Simulation summary

DFT-LDA predicts that InAlN2 (P3m1, trigonal) has a V/N of 12.5 Å^3/atom.
DFT (PBE) gives Tl2Ga2SbBi3 (Pm, monoclinic) a N(E) within ~0.2 eV of EF of 0.480 states/eV per atom.
HSE06+D3(BJ) predicts that Al5P3As2 (I-4m2) has a computed VBM–CBM gap of 2.19 eV.
r2SCAN meta-GGA gives Pr2CdTiO6 (Fm-3m) a DOS at EF of 2.494 states/eV per atom, a spin polarisation in the vicinity of the Fermi level of 97.54 % and a maximum spin magnetic moment on a single atom of 2.045 μ_B.
vdW-DF-cx gives Pd2Co2GeSi3 (Pm, monoclinic) a N(E) within ~0.2 eV of EF of 0.344 states/eV per atom.
EAM (force field) predicts that TaNi2 (I4/mmm, tetragonal) (remark: doubtful: it relaxed to a cell whose proportions differ from the given one's by over 8%; without LO-TO splitting) has a maximum zone-center phonon frequency (no LO-TO splitting) of 245 1/cm.
vdW-DF predicts that B2NP (P-6m2, hexagonal) (at 6 GPa) has a V/N of 12.3 Å^3/atom.
PW91 gives Ba3ZrHf2O9 (P4/mmm, tetragonal) (on the lattice of Ba3ZrTi2O9) a computed VBM–CBM gap of 3.52 eV.
DFT (PBE) gives RuNbN2 (P4/mmm, tetragonal) (at 12 GPa) (remark: without LO-TO splitting) a maximum zone-center phonon frequency (no LO-TO splitting) of 496 1/cm.
DFT (PBEsol) gives wurtzite AlN (P63mc) a Debye temperature (elastic) of 918.8 K. As measured, AlN (P63mc) has a Debye temperature of 950 K.
DFT (PBE) predicts that PdSe (P63mc, hexagonal) has a formation energy of -0.10 eV/atom.
r2SCAN meta-GGA gives Mg3Zn2O5 (R-3m) a reciprocal of the direction-averaged inverse hole effective mass of 1.143 m0.
HSE06@PBE predicts that Li3NbS4 (P-43m) has a computed VBM–CBM gap of 4.07 eV.
r2SCAN meta-GGA predicts that Ru4Ge3Si (R3, rhombohedral) (-2.25% biaxial strain in the (0001) plane, other dimensions held) has an avg. NN distance rNN of 2.416 Å, a distance from germanium to the closest atom in its first coordination shell of 2.417 Å and a maximum first-shell Ge–neighbour separation r_max of 2.961 Å.
SevenNet-0+D3(BJ) (machine-learned potential) gives SnSi3O8 (C2/m) (C2/m order) an energy relative to the P2/m ordering of 1.133 meV/atom.
DFT (PBE) predicts that LiScF4 (R-3m, rhombohedral) (on the lattice of LiGaF4) (remark: doubtful) has a CBM effective mass of 7.09 m0.